DFT results

Q: What does LAK on r²SCAN geometries give for an O atom (neighbours Zn at 1.98 Å (which has 4 O), Zn at 1.99 Å (5 O), Zn at 2.04 Å (4 O), In at 2.20 Å (5 O); 2.46 Å from the defect) at interstitial H (charge 0; as H on metal; nearest metals Zn at 1.7 Å, In at 2.5 Å, Zn at 3.1 Å, In at 3.1 Å and In at 3.3 Å) in amorphous mixed oxide of indium, gallium and zinc in the atomic proportions 5:1:6 (remark: a learned potential made the glass; the structure isn't a minimum in HSE06; this form is never the stable one in HSE06)?
A: The spin-up minus spin-down s-electron count in the atomic PAW sphere is 0.005 electrons and the p-projected spin density integrated over the atomic PAW sphere is 0.114 electrons.

Q: What does LAK on r²SCAN geometries give for an O atom (neighbours Ga at 1.84 Å (which has 3 O), Zn at 1.97 Å (4 O), In at 2.15 Å (4 O); 2.6 Å from the defect) at an O vacancy holding one H (charge 0; as H on metal; the missing O was bonded to 1 Ga and 2 Zn; nearest metals Ga at 1.7 Å, Zn at 2.1 Å, In at 2.6 Å, Zn at 3.0 Å and Zn at 3.4 Å) in InGaZnO4 with an amorphous structure (remark: a learned potential made the glass; this form is never the stable one in HSE06)?
A: The spin-up minus spin-down s-electron count in the atomic PAW sphere is 0.008 electrons and the p-projected spin density integrated over the atomic PAW sphere is 0.089 electrons.

Task: estimate the r²SCAN result for an In atom (neighbours O at 2.11, 2.14, 2.15, 2.27 and 2.53 Å; H at 1.87 Å; nearest metal Zn at 2.95 Å; 1.87 Å from the defect) at an O vacancy holding one H (charge 0; as H on metal; the missing O was bonded to 2 In, 1 Ga and 1 Zn; nearest metals Zn at 1.9 Å, Ga at 2.0 Å, In at 2.1 Å, In at 2.2 Å and Ga at 3.7 Å) in amorphous mixed oxide of indium, gallium and zinc in the atomic proportions 3:1:2 (remark: a learned potential made the glass; it may ionize in a larger cell; this form is never the stable one in HSE06).
Answer: spin-up minus spin-down s-electron count in the atomic PAW sphere 0.009 electrons, p-projected spin density integrated over the atomic PAW sphere 0.009 electrons and l = 2 spin population in the atom's PAW augmentation sphere 0.003 electrons

Q: What does LAK on r²SCAN geometries give for a Zn atom (neighbours O at 1.90, 1.92 and 1.95 Å; H at 1.78 Å; nearest metal Zn at 2.76 Å; 1.78 Å from the defect) at interstitial H (charge 0; as H on metal; nearest metals Zn at 1.7 Å, Zn at 1.8 Å, In at 2.8 Å, Zn at 2.9 Å and Zn at 3.3 Å) in amorphous In-Zn oxide (In:Zn = 1:2) (remark: a learned potential made the glass; the structure isn't a minimum in HSE06; this form is never the stable one in HSE06)?
A: The spin-up minus spin-down s-electron count in the atomic PAW sphere is -0.007 electrons, the p-projected spin density integrated over the atomic PAW sphere is 0.008 electrons and the l = 2 spin population in the atom's PAW augmentation sphere is 0.048 electrons.

Q: What does LAK on r²SCAN geometries give for an In atom (neighbours O at 2.08, 2.12, 2.13 and 2.22 Å; nearest metal Ga at 2.95 Å; 5.17 Å from the defect) at an O vacancy (charge +1; the missing O was bonded to 1 In, 1 Ga and 1 Zn; nearest metals Zn at 2.1 Å, In at 2.4 Å, Ga at 2.4 Å, Ga at 2.6 Å and Zn at 3.2 Å) in amorphous mixed oxide of indium, gallium and zinc in the atomic proportions 3:2:1 (remark: a learned potential made the glass; this form is never the stable one in HSE06)?
A: The spin-up minus spin-down s-electron count in the atomic PAW sphere is 0.039 electrons, the p-projected spin density integrated over the atomic PAW sphere is 0.051 electrons and the l = 2 spin population in the atom's PAW augmentation sphere is 0.014 electrons.

Q: What does HSE06 on r²SCAN geometries give for an H atom (neighbours Zn at 1.78 Å (which has 4 O), Ga at 2.19 Å (5 O); nearest O at 2.11 and 2.59 Å) with the most spin in its sphere at interstitial H (charge 0; as H on metal; nearest metals Zn at 1.8 Å, Ga at 2.2 Å, In at 3.2 Å, In at 3.3 Å and Ga at 3.3 Å) in amorphous In-Ga-Zn oxide (In:Ga:Zn = 1:2:1) (remark: a learned potential made the glass; the structure isn't a minimum in HSE06; this form is never the stable one in HSE06)?
A: The spin-up minus spin-down s-electron count in the atomic PAW sphere is 0.269 electrons.

Task: estimate the HSE06 on r²SCAN geometries result for an O atom (neighbours In at 2.16 Å (which has 5 O), In at 2.17 Å (4 O), In at 2.31 Å (6 O), In at 2.48 Å (6 O); 2.54 Å from the defect) at an O vacancy (charge +1; the missing O was bonded to 3 In; nearest metals In at 2.0 Å, In at 2.0 Å, In at 2.4 Å, Ga at 3.2 Å and In at 3.5 Å) in amorphous In-Ga oxide (In:Ga = 1:1) (remark: a learned potential made the glass; this form is never the stable one in HSE06).
Answer: spin-up minus spin-down s-electron count in the atomic PAW sphere 0.009 electrons and p-projected spin density integrated over the atomic PAW sphere 0.047 electrons

Q: What does r²SCAN give for an In atom (neighbours O at 2.05, 2.09, 2.14 and 2.21 Å; nearest metal In at 3.06 Å; 2.27 Å from the defect) at an O vacancy (charge +1; the missing O was bonded to 2 In and 2 Zn; nearest metals Zn at 2.0 Å, In at 2.1 Å, In at 2.3 Å, Zn at 2.5 Å and In at 3.2 Å) in amorphous mixed oxide of indium, gallium and zinc in the atomic proportions 1:1:2 (remark: a learned potential made the glass; this form is never the stable one in HSE06)?
A: The spin-up minus spin-down s-electron count in the atomic PAW sphere is 0.023 electrons, the p-projected spin density integrated over the atomic PAW sphere is 0.010 electrons and the l = 2 spin population in the atom's PAW augmentation sphere is 0.004 electrons.

Q: What does HSE06 on r²SCAN geometries give for an In atom (neighbours O at 2.09, 2.19, 2.21, 2.28, 2.29 and 2.30 Å; nearest metal In at 3.22 Å; 4.86 Å from the defect) at an O vacancy (charge +1; the missing O was bonded to 4 In; nearest metals In at 2.1 Å, In at 2.3 Å, In at 2.4 Å, In at 2.4 Å and Zn at 3.3 Å) in indium zinc oxide (amorphous, 1 In per 1 Zn) (remark: a learned potential made the glass; it may ionize in a larger cell; this form is never the stable one in HSE06)?
A: The spin-up minus spin-down s-electron count in the atomic PAW sphere is 0.005 electrons, the p-projected spin density integrated over the atomic PAW sphere is 0.002 electrons and the l = 2 spin population in the atom's PAW augmentation sphere is 0.001 electrons.

Task: estimate the r²SCAN result for an H atom (neighbours Ga at 1.59 Å (which has 3 O), Zn at 1.82 Å (3 O); nearest O at 2.62 and 2.88 Å) at an O vacancy holding two H (charge +1; as two H on metals; the missing O was bonded to 2 Ga and 1 Zn; nearest metals Ga at 1.7 Å, Zn at 1.8 Å, Ga at 2.9 Å, Zn at 3.5 Å and Zn at 3.5 Å) in gallium zinc oxide (amorphous, 1 Ga per 5 Zn) (remark: a learned potential made the glass; this form is never the stable one in HSE06).
Answer: spin-up minus spin-down s-electron count in the atomic PAW sphere 0.012 electrons

Q: What does HSE06 on r²SCAN geometries give for a Ga atom (neighbours O at 1.79, 1.82 and 1.86 Å; nearest metal Ga at 2.72 Å; 1.69 Å from the defect) at an O vacancy holding one H (charge 0; as H on metal; the missing O was bonded to 3 Ga; nearest metals Ga at 1.7 Å, Ga at 2.0 Å, Ga at 2.1 Å, Ga at 3.4 Å and Ga at 3.6 Å) in amorphous mixed oxide of indium, gallium and zinc in the atomic proportions 1:3:2 (remark: a learned potential made the glass; this form is never the stable one in HSE06)?
A: The spin-up minus spin-down s-electron count in the atomic PAW sphere is 0.043 electrons, the p-projected spin density integrated over the atomic PAW sphere is 0.069 electrons and the l = 2 spin population in the atom's PAW augmentation sphere is 0.016 electrons.

Task: estimate the HSE06 on r²SCAN geometries result for an In atom (neighbours O at 2.03, 2.10, 2.12 and 2.15 Å; nearest metal In at 3.04 Å; 2.24 Å from the defect) at an O vacancy (charge +1; the missing O was bonded to 4 In; nearest metals In at 1.8 Å, In at 2.1 Å, In at 2.2 Å, In at 2.6 Å and In at 3.6 Å) in amorphous mixed oxide of indium, gallium and zinc in the atomic proportions 4:1:1 (remark: a learned potential made the glass; this form is never the stable one in HSE06).
Answer: spin-up minus spin-down s-electron count in the atomic PAW sphere 0.006 electrons, p-projected spin density integrated over the atomic PAW sphere 0.007 electrons and l = 2 spin population in the atom's PAW augmentation sphere 0.004 electrons

Task: estimate the HSE06 on r²SCAN geometries result for an H atom (neighbours Zn at 1.71 Å (which has 3 O), Zn at 1.82 Å (4 O), Zn at 2.12 Å (4 O); nearest O at 2.51 and 2.62 Å) at interstitial H (charge 0; as H on metal; nearest metals Zn at 1.7 Å, Zn at 1.8 Å, Zn at 2.1 Å, Zn at 3.0 Å and Zn at 3.1 Å) in amorphous In-Zn oxide (In:Zn = 1:5) (remark: a learned potential made the glass; the structure isn't a minimum in HSE06; this form is never the stable one in HSE06).
Answer: spin-up minus spin-down s-electron count in the atomic PAW sphere 0.157 electrons

Q: What does HSE06 on r²SCAN geometries give for a Ga atom (neighbours O at 1.81, 1.86, 1.87 and 1.89 Å; nearest metal In at 2.92 Å; 3.98 Å from the defect) at an O vacancy (charge +1; the missing O was bonded to 1 In and 2 Ga; nearest metals Ga at 1.9 Å, In at 2.2 Å, Ga at 2.4 Å, Ga at 3.4 Å and Ga at 3.7 Å) in indium gallium oxide (amorphous, 1 In per 5 Ga) (remark: a learned potential made the glass; this form is never the stable one in HSE06)?
A: The spin-up minus spin-down s-electron count in the atomic PAW sphere is 0.003 electrons, the p-projected spin density integrated over the atomic PAW sphere is 0.002 electrons and the l = 2 spin population in the atom's PAW augmentation sphere is 0.001 electrons.

Q: What does HSE06 on r²SCAN geometries give for a Ga atom (neighbours O at 1.89, 1.90, 1.91, 1.95 and 1.99 Å; nearest metal Ga at 2.85 Å; 4.05 Å from the defect) at an O vacancy (charge +1; the missing O was bonded to 3 Ga; nearest metals Ga at 1.7 Å, Ga at 1.7 Å, Ga at 2.5 Å, Ga at 3.1 Å and Ga at 3.1 Å) in Ga2O3 with an amorphous structure (remark: a learned potential made the glass; this form is never the stable one in HSE06)?
A: The spin-up minus spin-down s-electron count in the atomic PAW sphere is 0.002 electrons, the p-projected spin density integrated over the atomic PAW sphere is 0.002 electrons and the l = 2 spin population in the atom's PAW augmentation sphere is 0.001 electrons.

Q: What does HSE06 on r²SCAN geometries give for a Ga atom (neighbours O at 1.82, 1.86 and 1.87 Å; nearest metal Ga at 2.80 Å; 1.78 Å from the defect) at an O vacancy holding one H (charge 0; as H on metal; the missing O was bonded to 2 Ga and 1 Zn; nearest metals Ga at 1.6 Å, Ga at 1.8 Å, Zn at 2.1 Å, Ga at 3.2 Å and Ga at 3.3 Å) in gallium zinc oxide (amorphous, 2 Ga per 1 Zn) (remark: a learned potential made the glass; this form is never the stable one in HSE06)?
A: The spin-up minus spin-down s-electron count in the atomic PAW sphere is 0.044 electrons, the p-projected spin density integrated over the atomic PAW sphere is 0.074 electrons and the l = 2 spin population in the atom's PAW augmentation sphere is 0.018 electrons.

Q: What does HSE06 on r²SCAN geometries give for a Zn atom (neighbours O at 1.98, 2.02, 2.08 and 2.24 Å; nearest metal Zn at 2.96 Å; 1.9 Å from the defect) at an O vacancy (charge +1; the missing O was bonded to 3 Zn; nearest metals Zn at 1.9 Å, Zn at 1.9 Å, Zn at 2.5 Å, Zn at 3.0 Å and Zn at 3.0 Å) in amorphous mixed oxide of indium, gallium and zinc in the atomic proportions 1:1:4 (remark: a learned potential made the glass; it may ionize in a larger cell; this form is never the stable one in HSE06)?
A: The spin-up minus spin-down s-electron count in the atomic PAW sphere is 0.040 electrons, the p-projected spin density integrated over the atomic PAW sphere is 0.031 electrons and the l = 2 spin population in the atom's PAW augmentation sphere is 0.006 electrons.

Task: estimate the r²SCAN result for a Zn atom (neighbours O at 2.01, 2.03 and 2.15 Å; nearest metal Zn at 2.90 Å; 1.8 Å from the defect) with the most spin in its sphere at an O vacancy (charge +1; the missing O was bonded to 4 Zn; nearest metals Zn at 1.8 Å, Zn at 2.4 Å, Zn at 2.5 Å, Zn at 2.5 Å and Ga at 3.2 Å) in gallium zinc oxide (amorphous, 1 Ga per 2 Zn) (remark: a learned potential made the glass; this form is never the stable one in HSE06).
Answer: spin-up minus spin-down s-electron count in the atomic PAW sphere 0.117 electrons, p-projected spin density integrated over the atomic PAW sphere 0.050 electrons and l = 2 spin population in the atom's PAW augmentation sphere -0.002 electrons

Q: What does LAK on r²SCAN geometries give for an H atom (neighbours In at 1.81 Å (which has 4 O), In at 2.02 Å (3 O); nearest O at 2.45 and 2.69 Å) at an O vacancy holding one H (charge 0; as H on metal; the missing O was bonded to 3 In; nearest metals In at 1.7 Å, Zn at 2.4 Å, In at 2.5 Å, Zn at 2.5 Å and Zn at 3.2 Å) in indium zinc oxide (amorphous, 2 In per 1 Zn) (remark: a learned potential made the glass; the structure isn't a minimum in HSE06; it may ionize in a larger cell; this form is never the stable one in HSE06)?
A: The spin-up minus spin-down s-electron count in the atomic PAW sphere is 0.044 electrons.

Task: estimate the r²SCAN result for a Ga atom (neighbours O at 1.90, 1.91, 1.91, 1.97 and 2.01 Å; nearest metal Ga at 2.84 Å; 5.17 Å from the defect) at an O vacancy (charge +1; the missing O was bonded to 3 Ga; nearest metals Ga at 1.9 Å, Ga at 2.1 Å, Ga at 2.4 Å, Ga at 2.4 Å and Ga at 3.2 Å) in gallium zinc oxide (amorphous, 5 Ga per 1 Zn) (remark: a learned potential made the glass; this form is never the stable one in HSE06).
Answer: spin-up minus spin-down s-electron count in the atomic PAW sphere 0.002 electrons, p-projected spin density integrated over the atomic PAW sphere 0.002 electrons and l = 2 spin population in the atom's PAW augmentation sphere 0.001 electrons

Q: What does r²SCAN give for an In atom (neighbours O at 2.09, 2.12, 2.13, 2.18, 2.18 and 2.26 Å; nearest metal Ga at 2.89 Å; 6.94 Å from the defect) at an O vacancy holding one H (charge 0; as H on metal; the missing O was bonded to 2 In and 2 Zn; nearest metals Zn at 1.9 Å, In at 2.1 Å, In at 2.3 Å, Zn at 2.4 Å and Ga at 2.7 Å) in amorphous mixed oxide of indium, gallium and zinc in the atomic proportions 2:1:2 (remark: a learned potential made the glass; it may ionize in a larger cell; this form is never the stable one in HSE06)?
A: The spin-up minus spin-down s-electron count in the atomic PAW sphere is 0.002 electrons, the p-projected spin density integrated over the atomic PAW sphere is 0.000 electrons and the l = 2 spin population in the atom's PAW augmentation sphere is 0.000 electrons.

Task: estimate the LAK on r²SCAN geometries result for an In atom (neighbours O at 2.04, 2.09, 2.13, 2.16 and 2.21 Å; nearest metal Ga at 2.99 Å; 4.52 Å from the defect) at an O vacancy (charge +1; the missing O was bonded to 4 Zn; nearest metals Zn at 1.8 Å, Zn at 2.1 Å, Zn at 2.7 Å, Zn at 2.8 Å and Ga at 3.5 Å) in amorphous mixed oxide of indium, gallium and zinc in the atomic proportions 1:3:6 (remark: a learned potential made the glass; this form is never the stable one in HSE06).
Answer: spin-up minus spin-down s-electron count in the atomic PAW sphere 0.004 electrons, p-projected spin density integrated over the atomic PAW sphere 0.003 electrons and l = 2 spin population in the atom's PAW augmentation sphere 0.001 electrons

Task: estimate the HSE06 on r²SCAN geometries result for a Zn atom (neighbours O at 1.99, 2.02, 2.03 and 2.07 Å; H at 2.06 Å; nearest metal Zn at 2.92 Å; 2.06 Å from the defect) at interstitial H (charge 0; as H on metal; nearest metals Zn at 2.0 Å, Zn at 2.1 Å, Ga at 2.8 Å, Zn at 2.9 Å and Ga at 3.0 Å) in amorphous mixed oxide of indium, gallium and zinc in the atomic proportions 2:2:1 (remark: a learned potential made the glass; this form is never the stable one in HSE06).
Answer: spin-up minus spin-down s-electron count in the atomic PAW sphere -0.003 electrons, p-projected spin density integrated over the atomic PAW sphere 0.005 electrons and l = 2 spin population in the atom's PAW augmentation sphere 0.021 electrons

Task: estimate the r²SCAN result for an H atom (neighbours Zn at 1.69 Å (which has 3 O), Zn at 1.69 Å (3 O); nearest O at 2.68 and 2.79 Å) at an O vacancy holding one H (charge 0; as H on metal; the missing O was bonded to 2 Ga and 2 Zn; nearest metals Zn at 1.9 Å, Zn at 2.0 Å, Ga at 2.4 Å, Ga at 2.4 Å and Zn at 3.1 Å) in amorphous Ga-Zn oxide (Ga:Zn = 1:1) (remark: a learned potential made the glass; this form is never the stable one in HSE06).
Answer: spin-up minus spin-down s-electron count in the atomic PAW sphere 0.003 electrons

Task: estimate the r²SCAN result for an O atom (neighbours Ga at 1.82 Å (which has 3 O), In at 2.08 Å (5 O), In at 2.19 Å (6 O); 2.92 Å from the defect) at an O vacancy (charge +1; the missing O was bonded to 1 In, 1 Ga and 1 Zn; nearest metals Ga at 1.6 Å, Zn at 1.7 Å, In at 2.3 Å, Zn at 3.4 Å and In at 3.5 Å) in amorphous mixed oxide of indium, gallium and zinc in the atomic proportions 5:1:3 (remark: a learned potential made the glass; it may ionize in a larger cell; this form is never the stable one in HSE06).
Answer: spin-up minus spin-down s-electron count in the atomic PAW sphere 0.006 electrons and p-projected spin density integrated over the atomic PAW sphere 0.059 electrons

Task: estimate the r²SCAN result for an O atom (neighbours In at 2.12 Å (which has 5 O), In at 2.22 Å (5 O), In at 2.24 Å (5 O), In at 2.50 Å (6 O); 3.56 Å from the defect) at an O vacancy holding one H (charge 0; as H on metal; the missing O was bonded to 3 In; nearest metals In at 2.1 Å, In at 2.5 Å, In at 2.5 Å, In at 3.3 Å and In at 3.6 Å) in In2O3 with an amorphous structure (remark: a learned potential made the glass; it may ionize in a larger cell; this form is never the stable one in HSE06).
Answer: spin-up minus spin-down s-electron count in the atomic PAW sphere 0.005 electrons and p-projected spin density integrated over the atomic PAW sphere 0.048 electrons

Task: estimate the r²SCAN result for an In atom (neighbours O at 2.09, 2.16 and 2.17 Å; nearest metal Zn at 3.15 Å; 2.15 Å from the defect) with the most spin in its sphere at an O vacancy holding one H (charge 0; as H on metal; the missing O was bonded to 2 Ga and 1 Zn; nearest metals Zn at 2.1 Å, In at 2.1 Å, In at 2.5 Å, Ga at 3.2 Å and Ga at 3.6 Å) in amorphous mixed oxide of indium, gallium and zinc in the atomic proportions 2:3:1 (remark: a learned potential made the glass; this form is never the stable one in HSE06).
Answer: spin-up minus spin-down s-electron count in the atomic PAW sphere 0.183 electrons, p-projected spin density integrated over the atomic PAW sphere 0.084 electrons and l = 2 spin population in the atom's PAW augmentation sphere -0.004 electrons

Q: What does r²SCAN give for an H atom (neighbours Ga at 1.66 Å (which has 3 O), In at 1.96 Å (5 O); nearest O at 2.71 and 2.72 Å) at an O vacancy holding one H (charge 0; as H on metal; the missing O was bonded to 2 In and 2 Ga; nearest metals Ga at 2.0 Å, In at 2.3 Å, Ga at 2.4 Å, In at 2.4 Å and Ga at 3.4 Å) in amorphous In-Ga oxide (In:Ga = 3:1) (remark: a learned potential made the glass; it may ionize in a larger cell; this form is never the stable one in HSE06)?
A: The spin-up minus spin-down s-electron count in the atomic PAW sphere is 0.001 electrons.